DFT results

compound & space group & case & functional & result \\
\hline
(10$\bar{1}$0)-oriented SrNiCu$_{2}$Ga$_{4}$ surface & R$\bar{3}$m & 4.7 Å film & r2SCAN & surface energy σ 1.0 J m⁻² \\
Ta$_{3}$Mo$_{4}$ & - & film, in (001) orientation,, about 11 Å thick ({100} on the underlying cubic axes), with Nb for the outermost Mo & r2SCAN & D(E) averaged from about 0.2 eV below to about 0.2 eV above E$_{F}$ 0.938 states/eV per atom \\
LaYInGa & - & film, in (110) orientation,, about 8 Å thick & HISS+SOC & D(E) averaged from about 0.2 eV below to about 0.2 eV above E$_{F}$ 0.823 states/eV per atom \\
SrMg$_{2}$Rh & R3m & neutral vacancy on the rhodium sublattice, 32-atom cell & r2SCAN & mean radial displacement of the defect's first coordination shell (positive outward) 0.141 Å; largest atomic shift in the host crystal 0.658 Å \\